- F_O defect in a-In-Ga-Zn-O with a cation ratio of In:Ga:Zn = 2:1:1, at an O site originally bonded to Ga at 1.86 Å, Ga at 1.90 Å, In at 2.05 Å: DD-PBE0 (remark: a learned potential made the glass; not checked against measurements; one site in one model; includes a lasting rearrangement of the glass) Fermi level, counted upwards from the conduction band minimum, at which the ion takes two electrons and parts into a neutral O vacancy and a distant ion (charge +1) 0.12 eV
- F_O defect in a-In-Ga-Zn-O with a cation ratio of In:Ga:Zn = 1:2:1, at an O site originally bonded to Ga at 1.84 Å, Ga at 1.87 Å, Zn at 2.33 Å: DD-PBE0 (remark: a learned potential made the glass; not checked against measurements; one site in one model) Fermi level, counted upwards from the conduction band minimum, at which the ion takes two electrons and parts into a neutral O vacancy and a distant ion (charge +1) 0.14 eV